Calculated properties

* amorphous GaZnO_x (Ga/Zn = 2/1), Ga atom (bonded to 4 O; 2.26 Å from the defect) at an O vacancy holding two H (charge 0; as two H on metals; the missing O was bonded to 2 Ga and 1 Zn; nearest metals Ga at 2.0 Å, Zn at 2.0 Å, Ga at 2.3 Å, Ga at 3.2 Å and Ga at 3.2 Å): HSE06 on r2SCAN geometries (remark: such values missed their lab check; a learned potential made the glass) ⁷¹Ga quadrupole coupling constant (C_Q) 32.7 MHz
* amorphous InGaO_x (In/Ga = 1/5), Ga atom (bonded to 4 O; 3.61 Å from the defect) at an O vacancy holding two H (charge +2; as one H on metal and a hydroxyl; the missing O was bonded to 1 In and 2 Ga; nearest metals Ga at 1.8 Å, Ga at 1.9 Å, In at 2.5 Å, Ga at 3.2 Å and Ga at 3.6 Å): r2SCAN (remark: such values missed their lab check; a learned potential made the glass) ⁷¹Ga quadrupole coupling constant (C_Q) 24.9 MHz, EFG asymmetry parameter η 0.36
* amorphous Ga-Zn oxide (Ga:Zn = 5:1), Ga atom (neighbours O at 1.88, 1.92, 1.93 and 1.98 Å; H at 1.66 Å; nearest metal Ga at 2.80 Å; 1.66 Å from the defect) at interstitial H (charge -1; as H on metal; nearest metals Ga at 1.7 Å, Ga at 1.9 Å, Ga at 2.7 Å, Ga at 3.3 Å and Ga at 3.4 Å): LAK on r2SCAN geometries (remark: such values missed their lab check; a learned potential made the glass; usually not the lowest form at this charge) ⁷¹Ga quadrupole coupling constant (C_Q) -16.7 MHz, EFG asymmetry parameter η 0.29
* am-Ga₂O₃, Ga atom (bonded to 5 O; 3.53 Å from the defect) at interstitial H (charge -1; as H on metal; nearest metals Ga at 1.7 Å, Ga at 1.9 Å, Ga at 2.8 Å, Ga at 3.2 Å and Ga at 3.3 Å): HSE06 on r2SCAN geometries (remark: such values missed their lab check; a learned potential made the glass; usually not the lowest form at this charge) ⁷¹Ga quadrupole coupling constant (C_Q) -26.5 MHz
* amorphous InGaO_x (In/Ga = 1/1), Ga atom (bonded to 4 O; 3.97 Å from the defect) at an O vacancy with one H 2.4 Å away (charge -1; as H on metal; the missing O was bonded to 1 In and 2 Ga; the metals nearest to the vacant site are Ga at 1.3 Å, In at 1.9 Å, Ga at 2.2 Å, Ga at 3.6 Å and In at 3.6 Å): r2SCAN (remark: such values missed their lab check; a learned potential made the glass; metals trap two of the electrons, and in HSE06 such forms are almost never as stable as charge +1) ⁷¹Ga quadrupole coupling constant (C_Q) -8.0 MHz, EFG asymmetry parameter η 0.43
* amorphous InGaO_x (In/Ga = 1/2), Ga atom (bonded to 4 O; 3.02 Å from the defect) at an O vacancy (charge 0; the missing O was bonded to 3 Ga; nearest metals Ga at 1.5 Å, Ga at 1.5 Å, Ga at 2.4 Å, Ga at 3.0 Å and Ga at 3.0 Å): HSE06 on r2SCAN geometries (remark: such values missed their lab check; a learned potential made the glass) ⁷¹Ga quadrupole coupling constant (C_Q) 22.3 MHz
* amorphous In-Ga-Zn oxide (In:Ga:Zn = 2:3:1), Ga atom (bonded to 5 O; 2.85 Å from the defect) at interstitial H (charge -1; as a hydroxyl; nearest metals Ga at 2.5 Å, In at 2.7 Å, Ga at 2.9 Å, In at 2.9 Å and Ga at 3.1 Å): r2SCAN (remark: such values missed their lab check; a learned potential made the glass; metals trap two of the electrons, and in HSE06 such forms are almost never as stable as charge +1) ⁷¹Ga quadrupole coupling constant (C_Q) -26.1 MHz, EFG asymmetry parameter η 0.52
* amorphous mixed oxide of indium, gallium and zinc in the atomic proportions 1:4:1, Ga atom (bonded to 5 O at 1.86 to 2.12 Å), defect-free, melt-quenched sample 7: r2SCAN with semicore states (remark: such values missed their lab check; a learned potential made the glass; the sign means little, as η is near 1) ⁷¹Ga quadrupole coupling constant (C_Q) -19.1 MHz